Crystal	Symmetry	Method	Result
NdNiC2	Amm2	r2SCAN	worst-axis ρ_0λ 36.2 ×10⁻¹⁶ Ω m²
Mg3TaPt4	P4/mmm	r2SCAN	⟨V_Bader⟩(Mg) 5.2 Å3; ⟨V_Bader⟩(Ta) 13.2 Å3; ⟨V_Bader⟩(Pt) 24.2 Å3